{"formula": "parallel bilayer of H-WTe2 on GaS in AbbA BcB stacking", "case": "site letters run upward, cations lowercase and anions uppercase, layers constrained to equal in-plane lattice constants", "xc": "rev-vdW-DF2", "remark": "not checked against measurements; sensitive to the choice of valence shells", "perpendicular distance between facing atomic planes of neighbouring layers [Å]": 3.359}
{"formula": "bilayer of GaSe-type GaInTe2 (Te-Ga-In-Te from the bottom) in AbbA CaaC stacking", "case": "anion positions in capital letters, lowest atomic plane first", "xc": "r2SCAN+rVV10", "perpendicular distance between facing atomic planes of neighbouring layers [Å]": 3.486, "interlayer shear mode frequency in the rigid-layer approximation [cm-1]": 11.2, "interlayer breathing mode frequency in the rigid-layer approximation [cm-1]": 19.7}
{"formula": "ZrSSe stacked AbC AcB on a ZrSe2 layer, its Se side down and S side up (Se-Zr-S)", "case": "site letters run upward, cations lowercase and anions uppercase, layers constrained to equal in-plane lattice constants", "xc": "optB86b-vdW", "remark": "not checked against measurements; sensitive to the choice of valence shells", "perpendicular distance between facing atomic planes of neighbouring layers [Å]": 3.065}
{"formula": "bilayer of α-In2Se3-type Ga2Te3 (fourfold side down) in AbBcA BaAcB stacking", "case": "anion positions in capital letters, lowest atomic plane first", "xc": "rev-vdW-DF2", "remark": "not checked against measurements; rough, as the gap is nearly or fully closed; a layer's own planes slip at some shifts, so it may keep its form only by symmetry; sensitive to the choice of valence shells", "perpendicular distance between facing atomic planes of neighbouring layers [Å]": 3.280}
{"formula": "bilayer of BiTeI (Te-Bi-I from the bottom) in AbC AcB stacking", "case": "anion positions in capital letters, lowest atomic plane first", "xc": "LDA", "remark": "not checked against measurements", "perpendicular distance between facing atomic planes of neighbouring layers [Å]": 3.053, "Δφ (electrostatic potential in vacuum, above minus below) [mV]": -624.7, "interlayer shear mode frequency in the rigid-layer approximation [cm-1]": 12.5, "interlayer breathing mode frequency in the rigid-layer approximation [cm-1]": 24.5}